First-principles data

Y3Sc3In2N8 (Pm), Hg substituting for In (site 1 of 2), 1 in 4 by r²SCAN+rVV10 => substitution energy 3.13 eV
HgCd3Se4 (No. 6), neutral Va_Se (site 1 of 4), 32-atom cell, from the pure elements by PBEsol => defect formation enthalpy ΔHf 1.98 eV
TiLa2MgO6 (No. 12) by r²SCAN+D3(BJ) => calculated widest DOS gap near the Fermi level EF 3.712 eV, calculated gap between the highest occupied and lowest unoccupied levels 3.712 eV
Pb8Sn2Se6TeS3 (Pm) by PET-OMAD-S (machine-learned potential) => cell volume per atom 27.7 Å^3/atom
TaSeTe (No. 156) by PET-MAD-S 1.6 (machine-learned potential) (remark: doubtful: it includes the strain energy of another functional's geometry) => E_form -0.64 eV/atom
(100) ZnAuSrSi2 surface (No. 119), 8.5 Å film by N12 => near-Fermi-level density of states (DOS, window half-width ≈ 0.2 eV) 0.358 states/eV per atom
Rb4SeTe (No. 166) by PBEsol => lowest q = 0 optical phonon frequency ν_opt (minus sign if imaginary) 35.62 cm^-1, average high-frequency dielectric constant 3.479, n∞ (orientational average) 1.865
(010) In3AuSr2 surface (No. 8), 9.7 Å film by r2SCAN => nearest-neighbor distance averaged over all atoms 3.016 Å, distance between the top and bottom atomic planes of the slab 7.996 Å, minimum interatomic distance 2.801 Å
SnTiSSe3, neutral Va_Se (site 5 of 6) in a sheet, 36-atom cell by PBEsol => near-Fermi-level density of states (DOS, window half-width ≈ 0.4 eV) 0.235 states/eV per atom
(001) SnCdGe2O6 surface (No. 15), 10.5 Å film by LDA (remark: doubtful: it includes the strain energy of another functional's geometry) => surface energy 0.71 J m⁻²
cubic ZrMgF6, Nb_Zr, 1 in 4 by r2SCAN (remark: doubtful) => largest atomic spin magnetic moment 0.612 Bohr magnetons
(11-20) Y5P4Sb surface (No. 166), 6.0 Å film by rev-vdW-DF2 => near-Fermi-level density of states (DOS, window half-width ≈ 0.2 eV) 0.472 states/eV per atom
VY2PO8 (No. 119), Sb_P, 1 in 4 by PBEsol => substitution energy 5.17 eV
Y8CoIr3Pd2 (Pm) by r2SCAN => cell volume per atom 22.5 Å^3/atom
HfSi (No. 225) by r2SCAN => near-Fermi-level density of states (DOS, window half-width ≈ 0.4 eV) 0.242 states/eV per atom
LaPdSn (Pnma) by HSE06 => cell volume per atom 24.5 Å^3/atom
SnSrO3 (No. 63) by PBEsol => E_form -2.27 eV/atom
Ti3Ge2 (No. 127) by r2SCAN => near-Fermi-level density of states (DOS, window half-width ≈ 0.2 eV) 0.773 states/eV per atom
Zn5Mg3Co (No. 189) by PBEsol => near-Fermi-level density of states (DOS, window half-width ≈ 0.4 eV) 0.506 states/eV per atom, formation energy referenced to the P-62m phases of CoZn8 and CoMg8 -86.46 meV per atom
YAuCuSi2, (100) film, about 10 Å thick, with Ag for the outermost Au by HISS => near-Fermi-level density of states (DOS, window half-width ≈ 0.2 eV) 0.241 states/eV per atom
TiCu2Li2S4 (No. 121) by MACE-MPA-0 (machine-learned potential) => lowest q = 0 optical phonon frequency ν_opt (minus sign if imaginary) 81.09 cm^-1
WMnPd14 (P4/mmm), neutral Mn-on-Pd antisite (site 1 of 5), 32-atom cell by r2SCAN => near-Fermi-level density of states (DOS, window half-width ≈ 0.4 eV) 0.895 states/eV per atom, near-EF spin polarization -2.66 %, net spin magnetic moment per cell 13.78 Bohr magnetons, largest atomic spin magnetic moment 4.334 Bohr magnetons
2H-NiBaO3 (No. 194), Ca_Ba, 1 in 6 by HSE06 => cell parameter a 5.575 Å, cell parameter along the c axis 4.770 Å, ⟨d⟩ from the doped site to its 12 NNs 2.841 Å, change in average atomic volume -2.561 %
α-WO3 (No. 129), Ir_W, 1 in 8 by PBEsol (remark: doubtful: the moment doesn't fit the electron count, so bands are partly filled on this k-mesh) => calculated widest DOS gap near the Fermi level EF 0.412 eV, calculated gap between the highest occupied and lowest unoccupied levels 0.000 eV; vs experimental value: WO3 (P21/c): band gap = 2.8 eV (n-type)
L12 TiIr3 (Pm-3m), (111) surface, 8.9 Å film by optB88-vdW => work function Φ 5.27 eV
HfCuSi2 (P4/nmm), (100) surface, 3.7 Å film by LDA (remark: doubtful: it includes the strain energy of another functional's geometry) => surface energy 1.90 J m⁻²
WHfC (No. 157), neutral W_Hf, 27-atom cell by HISS => near-Fermi-level density of states (DOS, window half-width ≈ 0.4 eV) 0.261 states/eV per atom
(010) GaCu2CaGe surface (No. 44), 12.2 Å film by MACE-MPA-0 (machine-learned potential) => surface energy 0.96 J m⁻²
Pt2NiZn (I4/mmm), (100) surface, 9.7 Å film by TM => net magnetization 0.27 Bohr magnetons per atom
Al2Cu3Ni (No. 156) by HSE06 => near-Fermi-level density of states (DOS, window half-width ≈ 0.4 eV) 0.324 states/eV per atom
Bi2PdY (No. 129) by r2SCAN => cell parameter a 4.627 Å, cell parameter along the c axis 9.472 Å, mass per unit volume 10.04 g/cm³, nearest-neighbor distance averaged over all atoms 3.014 Å, minimum interatomic distance 2.803 Å
RuLaSbO6 (No. 149) by PBEsol+DMFT => maximum PM-phase persistent d-shell moment 1.739 Bohr magnetons, instantaneous d-shell moment (maximum over sites) 2.079 Bohr magnetons